crystal & symmetry & functional & calculated minimum vertical gap between the valence and conduction bands [eV] \\
\hline
Sc$_7$As$_3$Se$_6$ & P4/mmm & HSE06 & 0.18 \\